DFT results

- cubic Ba2AuP (Fm-3m, No. 225), ε_biax = +1.5% in the (111) plane, all other strains zero: r2SCAN nearest-neighbor distance averaged over all atoms 3.411 Å, shortest Ba–neighbor distance in the first coordination shell 3.410 Å, longest Ba bond length in the first coordination shell 3.459 Å
- trigonal LiScSTe (P3m1, No. 156): MACE-MPA-0 (machine-learned potential) V/N 24 Å³ per atom